Simulation summary

When tetragonal Sc6InBi (space group P4/mmm, no. 123) is calculated with r2SCAN, the wavelength at the reflectance minimum is 480 nm and the reflectance at the dip is 39 %.